First-principles data

Formula & Theory & Remark & Result & measured \\
\hline
In(101) on PtCoO2(11−20) (delafossite structure) & r2SCAN+rVV10 & this method failed its lab check & reversible work per unit area to separate the interface into two free surfaces 2.07 J/m2; effective work of adhesion min(W_sep, 2γ_metal) 1.03 J/m2; angle of contact 0 ° & - \\
HfO₂ (100) (polar orthorhombic hafnia structure)–Sb (0001) interface & r2SCAN+rVV10 with HSE06 band edges & - & electron injection barrier 2.58 eV & - \\
4H-SiC channel with an a-Sc₀.₆Nd₀.₄O₁.₅ dielectric & dielectric-dependent PBE0 & a learned potential made the glass; 4f levels left out & calculated E_g,ins 5.537 eV & - \\
cubic InAs (100) on top of cubic GaSb (100), coincidence cell 2 & HSE06 & this method missed its lab check & ΔE_c (film relative to the substrate) -0.96 eV & the interface of GaSb with InAs: conduction band offset = 0.88 eV (in size) \\